Within HSE06 on r²SCAN+rVV10 geometries, a free-standing (001) film of 2 cation layers cut from tetragonal (P42/nmc) Hf0.5Zr0.5O2 (indexed on a 3.6 × 3.6 × 5.2 Å cell, Hf and Zr in alternate planes, with 2 H2O taken up on each face per 26 Å² cell) (remark: this method missed its lab check; it may have no barrier to the lower form; sensitive to the arrangement of H; only metastable; the k-mesh can miss a band edge) is found to have an ionisation energy I from bulk Ev at the face with higher E_vac of 6.66 eV and an E_vac − E_VBM(bulk) on the side with the lower vacuum level of 6.14 eV.

Within rev-vdW-DF2, a 5-atom molybdenum cluster supported on bare β-Si3N4(0001) (lowest form found, unreacted with the surface) (remark: the same calculation in r2SCAN+rVV10 missed its lab check; an atom lies within the surface; the intact adatom is only metastable; the surface is metastable, as it has a lower form) is found to have a cluster binding energy per atom vs. separated adatoms on the surface (positive = bound) of -0.03 eV and an adatom detachment energy (one atom, final state an isolated adatom) of -0.73 eV.

Within HSE06 hybrid DFT, a copper-for-zinc substitution in zinc selenide (ZnSe) (in its lowest form at each charge) (remark: not checked against measurements) is found to have a ΔV_rel (q = -1, EF = EV) of -4.5 Å³, a relaxation volume for q = -1, EF at the CBM of -16.0 Å³, a dΔE_f/dε for (001) in-plane biaxial strain (positive in tension), q = -1, εF = 0 at the VBM of 15 meV/% and a linear coefficient of E_f(ε) for uniaxial stress in the [110] direction, ε > 0 in tension, charge state -1, εF at the VBM of 7 meV/%.

Within PBEsol on HSE06 geometries, Ga on Zr's site next to Si on Zr's site in monoclinic ZrO2 (P21/c) (charge 0, spin 1/2, about C1 symmetry, nucleus: Zr with 7 O at 2.06 to 2.22 Å, 2.22 Å from the atom with the most spin) (remark: a lower, rearranged state exists) is found to have a quadrupole interaction constant eQV_zz/h for zirconium-91 of -46.4 MHz and a net spin within the atom's Voronoi cell of -0.009 electrons.

The reaction H* + H* → H2(g) (recombinative desorption) at two neighbouring top atoms (N-H and N-H) on H-terminated InN(000-1) (H on three top atoms in four, 1.30 nm² cell) was studied in RPBE//r²SCAN+rVV10 (remark: r2SCAN+rVV10 missed its lab check on barriers; a spin crossing wasn't calculated; its electronic state is in doubt), where its reverse barrier height with respect to the products in their adsorbed state equals 0.26 eV.

silicon on the hafnium site near the interface of o-Hf0.5Zr0.5O2(100) on a-SiO2 (4.5 Å into the orthorhombic Hf0.5Zr0.5O2 from interface 1, at a site bonded to 7 O) was studied in HSE06 hybrid DFT (remark: one site in one model), where its total spin magnetisation in charge state 0 equals 0.00 μB, its length of the shortest bond formed by the Si atom, with O, charge state 0 equals 1.616 Å and its IAO atomic charge of Si for the defect in charge state 0 equals 1.70 e.

gaseous Ru(CH3N(CH3)NH)Cl3 was studied in PW6B95-D3(BJ)//ωB97X-D3(BJ) (remark: a ground state's spin is unsure), where its ET − ES equals 4.4 kJ mol⁻¹.

The complex formed by a sulfur-for-oxygen substitution and a fluorine-for-oxygen substitution in baddeleyite-type hafnium oxide (in its lowest form at each charge) was studied in HSE06 hybrid DFT (remark: not checked against measurements), where its ΔV_rel (q = -1, EF = EV) equals 12.3 Å³, its relaxation volume for q = -1, EF at the CBM equals 12.2 Å³, its dΔE_f/dε for (001) in-plane biaxial strain (positive in tension), q = -1, εF = 0 at the VBM equals -167 meV/% and its linear coefficient of E_f(ε) for uniaxial stress in the [100] direction, ε > 0 in tension, charge state -1, εF at the VBM equals -138 meV/%.

Within r²SCAN+rVV10, a single Ta adatom on W(211) (remark: this method missed its lab check on metal adatoms; the program warned about an electronic state; the slab's magnetism may be an artefact) is found to have an adatom adsorption energy E_ads (gas-phase atom as zero, negative if bound) of -8.058 eV.

Within GGA-PBEsol, the band of the symmetric C-H stretch of CH3 bonded to Si (2 modes per cell) at the reacting site after the step O-H* + SiMe3(OEt) → O-SiMe2(OEt)* + CH4 on alpha-cristobalite SiO2 (101) surface carrying 4.9 × 10¹⁴ single silanols/cm² (1.6 nm² cell) (remark: not checked against measurements; the product may have lower forms) is found to have a surface-normal component of the infrared intensity per cell of 3.1 km/mol.

An O atom (bonded to 3 In and 1 Zn at 2.01 to 2.36 Å) in amorphous oxide of In and Zn in the atomic ratio 5:1 (defect-free, quenched sample 5) was studied in r²SCAN with semicore states (remark: such values missed their lab check; a learned potential made the glass), where its nuclear quadrupole coupling constant C_Q of ¹⁷O equals 1.66 MHz.

Within r²SCAN+rVV10 with HSE06 band edges, Pd on Ga's site in GaAlSb2 (P-4m2) (an ordered alloy) (remark: spin-orbit coupling matters here, and is left out; less sure for a partly filled d or f shell; a charge may not be stable; a lower state may be missing) is found to have an ε(-/2-) − Ev of 0.91 eV and an Ec − ε(-/2-) of 0.18 eV.